DFT results

Calculations on an O atom (bonded to 1 Ga and 3 Zn; 3.15 Å from the defect) at interstitial H (charge +1; as a hydroxyl; nearest metals Ga at 2.3 Å, Zn at 2.6 Å, Ga at 2.7 Å, Zn at 2.9 Å and Zn at 3.1 Å) in amorphous GaZnO_x (Ga/Zn = 1/5) with r²SCAN (remark: such values missed their lab check; a learned potential made the glass) yield a ¹⁷O quadrupolar coupling constant C_Q of 2.26 MHz and an asymmetry parameter of the nuclear quadrupole interaction of 0.56.
Calculations on the aqueous cleavage of the Ge-Si bond of Ge(SiH3)(OH)2-SiH3 (a cluster model of SiGe) by F⁻ (4 further explicit waters, etchant at 1 mol/L, associative path) with ωB97M-V/C-PCM//B3LYP-D4 (remark: this method missed its lab check; the change with temperature is unreliable; ωB97M-V's barriers for Ge and SiGe are far above those from measured etch rates) yield a log10 of the reaction rate per bond in 1/s from the Eyring equation at 80 °C with 1 M etchant of -6.6.
Calculations on As on Si's site next to interstitial C in diamond cubic Si in Fd-3m (charge 0, spin 1/2, about Cs symmetry, nucleus: C with 2 Si at 1.85 to 1.86 Å and 1 As at 1.90 Å, part of the defect and with the most spin) with HSE (remark: sensitive to the k-mesh) yield a ¹³C isotropic hyperfine parameter a_iso of 74.0 MHz, a b(¹³C) (where A∥ = a + 2b) of 55.0 MHz, a spin density integrated over the atom's Voronoi cell of 0.628 electrons, an atomic s spin population ρs (PAW sphere) of 0.021 electrons and a site-projected net spin of p character (PAW sphere) of 0.313 electrons.
With LAK, we obtain for O on N's site in a stack of monoclinic HfO2(010) between TiN(001) electrodes with 7.5 more O per nm² (outermost electrode layer at interface 1, site coordinated by 5 Ti, 9.4×10¹³ cm⁻²) (remark: one site in one model) a net Bader charge of the O atom of -1.33 e.
Calculations on inward diffusion of H at the ferromagnetic Ni(111) surface (2.1 H atoms/nm², from its most stable site up to 2.15 Å deep to that 2.15 to 4.3 Å deep, no tunneling) with r2SCAN+rVV10 + harmonic transition-state theory on rescaled rev-vdW-DF2 geometries and vibrations yield a decimal logarithm of the rate constant k in reciprocal seconds at 200 °C of 6.8, a decimal logarithm of the rate constant k in reciprocal seconds at 300 °C of 7.9 and a decimal logarithm of the rate constant k in reciprocal seconds at 400 °C of 8.7.
Calculations on (Al, V) co-doped rutile TiO2 with 1 Al and 1 V on Ti sites in 16 formula units (space group Cm, lowest-energy configuration sampled, fully relaxed at zero pressure) with r2SCAN+rVV10 (remark: not checked against measurements) yield a V effective coordination number of 4.8, a maximum V displacement from the ideal position of 0.19 Å, a mean Al–X distance (X = bonded atom) of 1.909 Å, a shortest nearest-neighbour bond length at Al sites of 1.887 Å, an Al effective coordination number of 6 and a maximum Al displacement from the ideal position of 0.06 Å.
Calculations on the reaction [C5HF6O2]* + HfCl4 → Cl* + [C5HF6O2]HfCl3* at a full inhibitor layer of hexafluoroacetylacetone (enol) (bound by Hhfac → C5HO2F6* + ½ H2; 2.7 per nm²) on clean (111) facet of Cu (slab cell with a surface area of 1.48 nm²) with optB88-vdW//r2SCAN+rVV10 (remark: not checked against measurements; a product has no bond to the surface, and might desorb) yield a reaction energy before product desorption, relative to the separated reactants of -1.48 eV.
With transition-state theory on optB88-vdW//r2SCAN+rVV10, we obtain for the reaction Mo(NMe2)3* + H2 → MoH(NMe2)2* + HNMe2 on amorphous Si3N4 with 4.3 NH2 and 4.3 NH per nm², carrying the product of N-H* + Mo(NMe2)4 → N-Mo(NMe2)3* + HNMe2 (1.16 nm² cell, gas at 10 Pa) (remark: not checked against measurements; its edge-sharing tetrahedra may be unusually reactive; one patch of a glass that a learned potential made; the reference surface relaxed to a lower form; the slab has a lower form) a kB T² d ln k/dT for the reaction from the adsorbed state at 250 °C of 1.01 eV, a log10 of the forward rate constant from the adsorbed state (s⁻¹) at 250 °C of 3.5 and a log10 of the reaction probability per surface collision at 250 °C of -13.0.
Calculations on a freestanding (011)-oriented HfO2 thin film 6 cation layers thick, cut from the ferroelectric orthorhombic Pca2_1 phase (spontaneous polarization along c, positive termination gains 1 F⁻ and negative termination has 1 O swapped for F, both per 37 Å²) with one-shot HSE06 on r2SCAN+rVV10 orbitals and geometries (remark: not checked against measurements; the k-mesh can miss a band edge) yield an ionisation energy EI on the P+ side of 8.96 eV, an IP (P⁻ surface) of 7.00 eV, an electron affinity of the positive polar surface of 3.41 eV, an electron affinity of the negative polar surface of 1.45 eV and a computed bandgap energy (counting any surface states) of 5.55 eV.
With ωB97M-V//ωB97X-D3(BJ), we obtain for the gas-phase dissociative ionization e⁻ + Hf(NH2)2(NMe2) → Hf(NH2)(NMe2) + NH2⁺ + 2 e⁻ (remark: not checked against measurements) a reaction threshold energy from thermochemistry at 0 K of 15.36 eV.
With B2GP-PLYP-D3(BJ)//ωB97X-D3(BJ), we obtain for F⁻ loss from gaseous InF3(py) upon electron attachment to leave InF2(py) (py: pyridine) (remark: not checked against measurements) a reaction threshold energy from thermochemistry at 0 K of 1.45 eV.
Calculations on an In atom (neighbours O at 2.05, 2.09, 2.13 and 2.29 Å; nearest metal Zn at 3.07 Å; 3.71 Å from the defect) with the most spin in its sphere at an O vacancy holding one H (charge 0; as H on metal; the missing O was bonded to 1 In, 1 Ga and 1 Zn; nearest metals Zn at 1.9 Å, In at 2.3 Å, Ga at 3.2 Å, In at 3.7 Å and In at 3.8 Å) in a-InGaZnO4 at a low density of 5.24 g/cm³ with LAK on r2SCAN geometries (remark: not checked against measurements; a learned potential made the glass; it may ionize in a larger cell; the isotropic part lacks core polarization; this form is never the stable one in HSE06) yield an isotropic ¹¹⁵In HFCC of 2990 MHz, a weakest principal hyperfine coupling to the indium-115 nucleus of 2957 MHz, a principal ¹¹⁵In hyperfine coupling constant of intermediate magnitude of 2962 MHz and a largest-magnitude eigenvalue of the In-115 hyperfine matrix of 3052 MHz.
Calculations on a surface Si atom (bonded to 3 Co, and to N of the adsorbate; 0.2 Å above the adsorbate-free surface's top heavy atom) beside intact adsorbed Co(CO)3(NO) on bare CoSi2(111), ending in a Si-Co-Si trilayer (coverage 0.91 per nm²) with r2SCAN+rVV10 (remark: at best metastable, as a reacted form is lower) yield a d_min(Si–Co) of 2.22 Å, a largest bond length d(Si–Co) of 2.38 Å and a surface–adsorbate Si–N bond length of 1.87 Å.
With r2SCAN+rVV10, we obtain for the reaction Si-O + HF → Si-F + H-O of one molecule with one Si-O bond in organosilicate glass (SiCOH) in porous form (methyl:Si = 2:3, cell formula Si27C18O45H54) (single typical site: bond length 1.62 Å, Si under attack with 3 O and 1 C neighbors, departing O with 2 Si neighbors and a bond angle of 141°) (remark: not checked against measurements; the glass is a bond-switching model) a relative energy ΔE of the reactant complex (free gas + empty glass = 0) of -0.43 eV.
Calculations on the loss of one Cl atom from adsorbed SiClN(CH3)2 to the Ni/Si-terminated NiSi(111) surface, leaving SiN(CH3)2* and Cl* with RPBE//rev-vdW-DF2 (remark: the surface itself rearranges) yield an intrinsic activation energy of the surface step, from the adsorbed reactant of 0.68 eV.
With ωB97X-D3(BJ), we obtain for gaseous ScCl3(AsH3)⁺ (doublet, cation of: (arsine)trichloroscandium) a net atomic charge of scandium in the Hirshfeld scheme of 0.72 e, a Hirshfeld (stockholder) charge of each Cl atom of -0.12 e, a Hirshfeld charge on the arsine ligand of 0.63 e, a spin population (Hirshfeld) of the scandium atom of 0.03, a per-atom Cl Hirshfeld spin population of 0.13 and a Hirshfeld spin population on the arsine ligand of 0.59.